Calculated properties

[DFT-PBE] MgIn3 (space group P4/mmm): density = 5.97 g/cm³, energy above competing phases = 10 meV/atom, cohesive energy = 2.15 eV/atom, states at Fermi level = 0.48 per eV per atom
[hybrid DFT (HSE06)] CoScN2 (space group R-3m): calculated band gap = 1.70 eV
[vdW-DF3-opt2] HoMg3Au4 (space group Im-3m) (remark: 4f moments left out): net moment = 0.00 μB per atom
[DFT (r2SCAN)] SmZrSb (space group I4/mmm): volume = 26.3 Å³ per atom